DFT results

According to revPBE+D3, the GaAl2Sb3(100) surface (space group Imm2, #44) (4.4 Å thick layer) has an electron affinity χ of 3.36 eV.
At the rev-vdW-DF2 level, a freestanding sheet of PtZnO2 (space group P4/nmm, #129) (layer count 1) shows an electron affinity χ of 5.19 eV.
According to PBE+D3, a freestanding sheet of InGaS2 (space group P-3m1, #164) (number of layers: 2) has an electron affinity χ of 4.36 eV.
At the PBE level, the SnSi2(100) surface (space group I-4m2, #119) (H-terminated 6.2 Å slab) shows an electron affinity χ of 3.66 eV.